Simulation summary

## Ni cluster with 2 atoms on Ag(111), lowest in energy among the flat-lying isomers
r2SCAN+rVV10 results
shortest Ni-Ni distance within the cluster: 2.18 Å
shortest distance to a surface Ag atom: 2.51 Å
net Bader charge on the cluster: 0.15 e
net Hirshfeld spin moment on the cluster: 2.0 μB
adhesion energy against the free cluster frozen in this shape (positive if bound): 3.69 eV

## bare TiN(100) surface, reaction Ru(chd)(CO)3 → RuC9H8O3* (in which its C bonds to the surface's N; Ru(chd)(CO)3 = tricarbonyl(1,3-cyclohexadiene)ruthenium), surface cell area 1.16 nm²
optB88-vdW//r2SCAN+rVV10 results
remark: not checked against measurements
reaction energy (from the separated reactants to the adsorbed products): -1.19 eV

## amorphous Si<sub>3</sub>N<sub>4</sub> with surface densities of 4.3 NH<sub>2</sub> and 4.3 NH per nm², reaction Mo(CO)6 → Mo(CO)5* + CO at a full inhibitor layer of trichloro(propyl)silane (bound by Si(nPr)Cl3 + H* → SiC3H7Cl2* + HCl; 2.6 per nm²), less one molecule per cell,, 10 Pa gas pressure, 1.16 nm² cell
transition-state theory on rev-vdW-DF2//r2SCAN+rVV10 results
remark: not checked against measurements; its edge-sharing tetrahedra may be unusually reactive; one patch of a glass that a learned potential made; the slab has a lower form; with estimated vibrations
Arrhenius activation energy of the reaction from the adsorbed state (250 °C): 2.01 eV
log10 of the rate constant of the reaction from the adsorbed state in s⁻¹ (250 °C): -7.1
log10 of the reverse rate constant in s⁻¹ (250 °C): 6.4
log10 of the reaction probability per collision (250 °C): -20.4

## 3C-SiC (space group F-43m, no. 216), Na<sub>Si</sub> center
DFT-r2SCAN results
remark: the spin is unsure
unpaired electrons (charge 0): 3
unpaired electrons (charge -1): 2
unpaired electrons (charge -2): 1
local moment on the Na atom (charge 0, in its PAW sphere): 0.05 μB
local moment on the Na atom (charge -1, in its PAW sphere): 0.04 μB
local moment on the Na atom (charge -2, in its PAW sphere): 0.02 μB

## rutile GeO<sub>2</sub> (space group P4<sub>2</sub>/mnm, no. 136), P<sub>Ge</sub> center, net charge +1 per defect, number density 1 x 10^20/cm^3, scattering by free charge carriers excluded
PBEsol (partly with r2SCAN force constants) + T-matrix and Boltzmann transport results
remark: the same calculation in r2SCAN missed its lab check on dopants that give free carriers; the defect's scattering is probably a little low
lattice thermal conductivity at 300 K (perpendicular to c): 33.0 W/(m K)
lattice thermal conductivity at 300 K (along c): 53.2 W/(m K)

## pristine W(110), reaction [C2H5S]* + HfCp(NMe2)3 → NMe2* + [C2H5S]Hf(C5H5)(NMe2)2 (HfCp(NMe2)3 = (cyclopentadienyl)tris(dimethylamido)hafnium) at a full inhibitor layer of ethanethiol (bound by EtSH → C2H5S* + ½ H2; 6.1 per nm²), surface cell area 1.48 nm²
optB88-vdW//r2SCAN+rVV10 results
remark: not checked against measurements; from a constrained structure, not a true saddle
transition-state energy (relative to the separated reactants): 5.95 eV
activation barrier (from the adsorbed state): 6.53 eV

## amorphous indium gallium oxide (1:2 In:Ga) with one O replaced by Cl, E<sub>F</sub> = E<sub>C</sub>, with ½Cl<sub>2</sub> and ½O<sub>2</sub> as reference states
DD-PBE0 results
remark: a learned potential made the glass; not checked against measurements
standard deviation over sites of the formation energy (charge +1): 0.73 eV

## SiN(CH3)2 adsorbed on Si-terminated NiSi2(111)
rev-vdW-DF2 results
net Bader charge on the adsorbate: -0.24 e
work function change on adsorption (one adsorbate per 1.15 nm²): -0.71 eV
highest harmonic wavenumber of the adsorbate: 3019 cm-1